Compound, System, Method, Remark, Arithmetic mean of the Voigt and Reuss bulk moduli [GPa], Hill-averaged shear modulus [GPa]
"Hf0.5Zr0.5O2 (orthorhombic, Pca21, polar) with 1.56% of the anions replaced by Se", "stress-free, one quasi-random Hf16Zr16O63Se cell", LDA, not checked against measurements, 226, 109
"polar orthorhombic (Pca21) HfO2 with La on 12.5% of the cation sites and compensating vacancies on 3.12% of the O sites, with the dopants filling adjacent cation planes in turn, normal to the polar phase's b axis", "stress-free, Hf28La4O62 cell", GGA-PBEsol, not checked against measurements, 193, 90
Pca2₁ ZrO2 with Ba on 6.25% and Ta on 12.5% of the cation sites, "stress-free, one quasi-random Zr26Ta4Ba2O64 cell", HSE, not checked against measurements, 120, 84
"Hf0.5Zr0.5O2:La,F (P21/c monoclinic) with 12.5% cation-site La and 6.25% anion-site F", "stress-free, one quasi-random Hf14Zr14La4O60F4 cell", r²SCAN+rVV10, not checked against measurements, 190, 80
"HfO2:Tb (Pca2₁, 18.8% cation-site substitution, 4.69% of O sites vacant for charge balance)", "stress-free, one quasi-random Hf26Tb6O61 cell", r²SCAN, not checked against measurements; the polar phase is strongly distorted, 210, 89
polar orthorhombic (Pca21) Hf0.75Zr0.25O2 with Mg on 3.12% of the cation sites and compensating vacancies on 1.56% of the O sites, "stress-free, one quasi-random Hf23Zr8MgO63 cell", HSE, not checked against measurements, 209, 109
monoclinic P21/c Hf0.75Zr0.25O2 doped with 3.12% Ge on the cation sites, "stress-free, one quasi-random Hf23Zr8GeO64 cell", r²SCAN+rVV10, not checked against measurements, 194, 97
"ZrO2:Tb (Pca2₁, 18.8% cation-site substitution, 4.69% of O sites vacant for charge balance)", "stress-free, one quasi-random Zr26Tb6O61 cell", GGA-PBEsol, not checked against measurements; the polar phase is strongly distorted; a more distorted form of the stress-free polar phase is lower, 190, 77
monoclinic (P21/c) HfO2 with Ca on 6.25% of the cation sites and W on 6.25% of the cation sites, "stress-free, one quasi-random Hf28Ca2W2O64 cell", r²SCAN+rVV10, not checked against measurements, 173, 96